compound	space group	system	method	remark	harmonic wavenumber [cm-1]	harmonic wavenumber (³⁴S in place of ³²S at the defect's S) [cm-1]	harmonic wavenumber (³⁴S in place of ³²S at an S 2.12 Å from the defect's S) [cm-1]
zincblende ZnS	F-43m, cubic	point defect S_Zn, charge +2, Cs symmetry, local vibrational mode: the 2nd highest of 3 found about its light atoms, mainly a stretch of S-S	r2SCAN	the structure may be metastable in r2SCAN; the ground state's spin is unsure; the defect has a further local mode, which wasn't calculated; less sure, as it changed much with one k-point	419	413	413